First-principles data

With rev-vdW-DF2, we obtain for a sheet of ordered In0.5Ga0.5S [P-3m1] (2 layers) (remark: doubtful) a VBM depth below vacuum of 6.51 eV.
With PET-MAD-S 1.6 (machine-learned potential), we obtain for a neutral Si vacancy (4-fold site) in Si2CGe [R3m] (28-atom cell, from the pure elements) an E_form of -0.81 eV.
Calculations on a neutral arsenic-on-indium antisite defect (site 1 of 2) in In2Ga3AlAs6 [Pm] (24-atom cell) with GGA-PBEsol yield a calculated energy of the lowest unoccupied state relative to the highest occupied state of 0.000 eV.
Calculations on the (11-20) facet of CsVBr3 [P63/mmc] (11.2 Å film) with GGA-PBE (remark: not the ground state) yield a maximum spin magnetic moment on a single atom of 2.702 Bohr magnetons.